First-principles data

Crystal & Space group & System & Functional & Remark & Result & observed \\
\hline
potassium bromide & Fm-3m, #225 & cell parameters taken from KCl & PBE & - & calculated bandgap energy 4.73 eV & unstrained KBr (Fm-3m): band gap = 7.3 eV (300 K) \\
NiNbO$_4$ & P2/c, #13 & - & r2SCAN & - & magnetic moment per atom 0.17 Bohr magnetons per atom & - \\
tetragonal LLTO (LaLiTi$_2$O$_6$) & - & - & r²SCAN+D3(BJ) & - & volume per atom 11.5 Å3/atom & - \\
Gd6Al23B & I4/mmm & - & PBE+U & - & E$_{form}$ -0.25 eV/atom & - \\
MgGeAs2 & R-3m & - & HSE06 & - & calculated bandgap energy 0.00 eV & - \\
ordered Hf$_{0.25}$Zr$_{0.75}$O$_2$ & P-4m2, #115 & - & GW (G0W0@PBE) & - & calculated bandgap energy 5.69 eV & - \\
ordered GaP$_{0.8}$As$_{0.2}$ & I-4m2, #119 & - & PET-MAD-S 1.6 (machine-learned potential) & - & volume per atom 20.7 Å3/atom & - \\
Cs$_2$NaBr$_3$ & P-3m1, #164 & cell parameters taken from Cs$_2$NaCl$_3$ & PET-MAD-S 1.6 (machine-learned potential) & without LO-TO splitting & maximum zone-center phonon frequency (no LO-TO splitting) 177 cm-1 & - \\
Hg$_4$S$_2$SeTe & P3m1, #156 & P3m1 configuration, 30% heteroatomic pairs & PBEsol & doubtful & E$_{form}$ -0.14 eV/atom & - \\
CsGaF4 & I-4m2 & - & PET-MAD-S 1.6 (machine-learned potential) & - & lowest q = 0 optical phonon frequency ν$_{opt}$ (minus sign if imaginary) -51.58 cm-1 & - \\
HfSe2 & - & sheet & PBEsol & - & calculated bandgap energy 0.43 eV & - \\
Co$_2$Ni$_5$Al$_7$ & P2/m, #10 & - & MACE-MPA-0 (machine-learned potential) & - & lowest q = 0 optical phonon frequency ν$_{opt}$ (minus sign if imaginary) 101.8 cm-1 & - \\
Zr$_3$Ti$_3$In$_2$C$_2$ & P4mm, #99 & - & PBE & - & E$_{form}$ -0.54 eV/atom & - \\
ZrSiS$_4$ & R-3m, #166 & - & PBE & - & electronic density of states near the Fermi level (within about 0.2 eV) 0.479 states/eV per atom & - \\
B$_2$NP & P-6m2, #187 & - & rev-vdW-DF2 & - & lowest q = 0 optical phonon frequency ν$_{opt}$ (minus sign if imaginary) -224.0 cm-1 & - \\
SbNbAs2Cl2 & P-6m2 & - & optB88-vdW & - & volume per atom 22.6 Å3/atom & - \\
YAl$_5$N$_6$ & R32, #155 & cell parameters taken from ScAl$_5$N$_6$ & LAK & - & calculated bandgap energy 3.52 eV & - \\
CdZnSSe & P3m1, #156 & at p = 2 GPa & Stillinger-Weber (force field) & - & lowest q = 0 optical phonon frequency ν$_{opt}$ (minus sign if imaginary) 57.54 cm-1 & - \\
Mg$_2$Co$_3$O$_5$ & I-4m2, #119 & - & PBEsol & - & electronic density of states near the Fermi level (within about 0.2 eV) 0.640 states/eV per atom; degree of spin polarisation around E$_F$ -27.99 %; largest on-site spin moment 2.251 Bohr magnetons & - \\
FeCoMn & P3m1, #156 & - & r2SCAN & - & electronic density of states near the Fermi level (within about 0.2 eV) 1.113 states/eV per atom; average band velocity magnitude at E$_F$ 2.600 10⁵ m/s; degree of spin polarisation around E$_F$ 0.11 %; largest on-site spin moment 2.543 Bohr magnetons & - \\
Ti$_2$SiGeN$_4$O$_2$ & P1, #1 & (001) plane strained biaxially by -1% & r²SCAN+rVV10 & - & calculated direct band gap 2.940 eV & - \\
EuPt$_6$Ga$_2$Al$_4$ & Immm, #71 & - & PBE+U & - & lattice parameter a 5.491 Å; unit-cell edge length b 8.454 Å; length of lattice vector c 9.474 Å & - \\
ZrMoN$_2$ & P3m1, #156 & - & PET-OMAD-S (machine-learned potential) & - & C$_{44}$ 180.1 GPa; isotropic Poisson ratio (VRH) 0.268; longitudinal acoustic velocity (polycrystalline average) 7.697 km s⁻¹; isotropic aggregate V$_S$ 4.332 km s⁻¹; elastic-constant Debye temperature T$_D$ 647.9 K & - \\
ordered InAs$_{0.5}$Sb$_{0.5}$ & P3m1, #156 & - & PET-OMat-S+D3(BJ) (machine-learned potential) & - & C$_{44}$ 15.15 GPa; isotropic Poisson ratio (VRH) 0.325; H$_V$ (empirical estimate) 2.709 GPa; longitudinal acoustic velocity (polycrystalline average) 3.525 km s⁻¹; isotropic aggregate V$_S$ 1.795 km s⁻¹; elastic-constant Debye temperature T$_D$ 189.1 K & - \\
CdHgSeTe & R3m, #160 & +1% [0001] uniaxial strain & PBEsol & - & strain energy per atom 0.495 meV atom⁻¹; applied uniaxial stress (σ > 0 for tension) 0.555 GPa & - \\
ordered ZrS$_{0.75}$Se$_{1.25}$ & P3m1, #156 & - & LDA & - & volume per atom 22.2 Å3/atom & - \\
CuPt-ordered In$_{0.5}$Ga$_{0.5}$Sb & R3m, #160 & - & PBE & without LO-TO splitting & maximum zone-center phonon frequency (no LO-TO splitting) 199 cm-1 & - \\
Sc2InGaO6 & R32 & R32 order with 100% unlike pairs & PBE & - & energy relative to the R3 ordering 22.53 meV atom⁻¹ & - \\
LiAgClBr & P4/mmm, #123 & (100) plane strained biaxially by +1.2% & PBE & - & volume per atom 22.2 Å3/atom & - \\
GeSb$_2$Se$_2$Te$_2$ & - & 2D sheet & LDA & - & calculated direct band gap 0.458 eV & - \\
GaB$_5$N$_4$As$_2$ & P3m1, #156 & - & GFN1-xTB (tight binding) & - & volume per atom 11.0 Å3/atom & - \\
MoVS$_4$ & - & 2D sheet, uniaxial strain ε$_{yy}$ = -1.6%, y in-plane and ⊥ shortest lattice vector & PBEsol & - & electronic density of states near the Fermi level (within about 0.2 eV) 0.533 states/eV per atom; strain energy per atom 2.395 meV atom⁻¹; uniaxial stress (tension positive) -1.732 N/m & - \\